Simulation summary

Ni₂Al₃ in No. 164, O atoms dispersed at random in the lattice interstices, 3.0 per 100 host sites, initial site from a DFT search
functional: DFT-PBEsol
remark: the interstitials may not be on their most stable site; many interstitials left their starting site
minimum interatomic distance r_min for O-O pairs: 2.62 Å
d_min(O–Ni): 1.91 Å
d_min(O–Al): 1.79 Å
minimum interatomic distance r_min for Ni-Ni pairs: 2.47 Å
d_min(Ni–Al): 2.27 Å
minimum interatomic distance r_min for Al-Al pairs: 2.63 Å

Ir₈₀O₂₀ as a non-crystalline solid, liquid-quenched
functional: DFT-PBEsol
remark: its elements have begun to separate, so it may depend on the cell's size; a learned potential made the glass
shortest d(O–O): 2.28 Å
minimum O–Ir nearest-neighbour separation: 1.86 Å
shortest d(Ir–Ir): 2.48 Å

TiSi₂ in No. 70, O atoms dispersed at random in the lattice interstices, concentration of 2.9 per 100 host sites
functional: DFT-PBEsol
remark: the interstitials may not be on their most stable site
minimum interatomic distance r_min for O-O pairs: 2.56 Å
d_min(O–Ti): 2.16 Å
d_min(O–Si): 1.69 Å
minimum interatomic distance r_min for Ti-Ti pairs: 3.05 Å
d_min(Ti–Si): 2.43 Å
minimum interatomic distance r_min for Si-Si pairs: 2.31 Å

Mo₂N in No. 141, random substitution of nitrogen by oxygen, concentration 36% on the nitrogen sublattice, 12.0 per 100 sites overall
functional: DFT-PBEsol
remark: the perfect host distorts too; even the perfect host changes shape in PBEsol, so it may not keep this structure; a cell changed shape, which a film might not allow
minimum interatomic distance r_min for O-O pairs: 2.54 Å
d_min(O–N): 2.58 Å
d_min(O–Mo): 2.07 Å
minimum interatomic distance r_min for N-N pairs: 2.70 Å
d_min(N–Mo): 2.04 Å
minimum interatomic distance r_min for Mo-Mo pairs: 2.61 Å